Simulation summary

HSE06 hybrid DFT run on BaSrZrMnO6 (F-43m) (remark: not the ground state) finished: net moment = 0.30 μB/atom
r2SCAN meta-GGA run on MnSbTe (P2_1/c), (0 0 1) face, thickness t = 11.8 Å finished: net moment = 0.85 μB/atom
DFT (PBEsol) run on Y2Co2In (C2/c) finished: net moment = 0.11 μB/atom
HSE06 hybrid DFT run on InMnI3, (110) film, ~8 Å thick, indexed on the ordered crystal's axes (remark: not the ground state) finished: net moment = 1.00 μB/atom
HSE06 hybrid DFT run on Co3Ag2Cu2 (I4mm) finished: net moment = 0.85 μB/atom
DFT (PBEsol) run on ordered VTa0.5Nb0.5O4 (Immm), (0 0 1) face, thickness t = 10.0 Å finished: net moment = 0.31 μB/atom
DFT (PBEsol) run on TaMn4Al3 (P4/mmm), (1 1 0) face, thickness t = 10.6 Å finished: net moment = 0.89 μB/atom
DFT-LDA run on RuCoNi (C2/m) finished: net moment = 0.46 μB/atom
DFT-LDA run on MoTlOI4 (C2), sheet, 1 ML (remark: not the ground state) finished: net moment = 0.13 μB/atom
PBEsol+SOC run on europium(II) hydride (EuH2) (Pnma), (0 0 1) face, thickness t = 10.4 Å finished: net moment = 2.32 μB/atom
r2SCAN meta-GGA run on A15 iron (Pm-3n), (0 0 1) face, thickness t = 11.6 Å finished: net moment = 2.75 μB/atom
r2SCAN meta-GGA run on CoPd (R-3m) finished: net moment = 1.08 μB/atom; vs lab value: CoPd (phase not stated): saturation moment per atom = 1.16 μB
HSE12s run on CaIr2B2, (010) film, thickness ≈ 9 Å, Gd substituted for the outermost Ca finished: net moment = 0.71 μB/atom
HSE06 hybrid DFT run on Co5Ni2 (C2/m), (0 0 1) face, thickness t = 16.2 Å finished: net moment = 1.62 μB/atom
PBEsol+D3 run on B1 neodymium phosphide finished: net moment = 1.52 μB/atom
HSE06 hybrid DFT run on YMnPdSi2, (100) film, about 8 Å thick, with Fe for the outermost Mn finished: net moment = 0.72 μB/atom